DFT results

compound	system	theory	shortest C–W interatomic distance involving the solute [angstrom]	Bader charge of the carbon solute [e]	Voronoi volume V_V of solute C [Å^3]
C at the bcc W Σ3(110) twist grain boundary	lowest-energy site, one solute atom per 0.85 nm²	DFT-r2SCAN	2.04	-1.72	9.4